First-principles data

formula, case, method, remark, result
Ga-Zn-O in the amorphous phase (Ga:Zn at. ratio 1:1), nearest metal to an H on metal at an O vacancy holding two H (charge 0), HSE06 ΔSCF on r²SCAN geometries, not checked against measurements; a learned potential made the glass; some sites include a lasting rearrangement of the glass, "Ga 2p ⟨ΔEb⟩ over 9 Ga sites (zero at the mean Ga binding energy of the film without defects) -0.02 eV; minimum Ga 2p core-level shift (CLS) across 9 Ga sites, referenced to the mean Ga binding energy in the defect-free film -0.64 eV; Ga 2p binding energy minus its mean over Ga atoms in the defect-free film, highest of 9 sites where the atom in question is Ga 0.40 eV; 1σ width of the Ga 2p core-level shift (CLS) distribution for the 9 sites where that species is Ga 0.37 eV; average Ga 2p BE shift for the 6 sites with 3 O and 1 H nearest neighbors (vs. the Ga mean in the defect-free film) -0.15 eV; average Ga 2p BE shift for the 3 sites with 4 O and 1 H nearest neighbors (vs. the Ga mean in the defect-free film) 0.24 eV"
amorphous Ga2O3, "Ga atom (with a share of the trapped electrons; neighbours O at 1.87, 1.91, 1.96 and 1.99 Å; nearest metal Ga at 2.64 Å; 1.67 Å from the defect) at an O vacancy (charge 0; the missing O was bonded to 3 Ga; nearest metals Ga at 1.7 Å, Ga at 1.7 Å, Ga at 2.1 Å, Ga at 3.1 Å and Ga at 3.2 Å)", HSE06 ΔSCF on r²SCAN geometries, not checked against measurements; a learned potential made the glass, Ga 2p binding energy relative to the average for gallium in the defect-free film -0.93 eV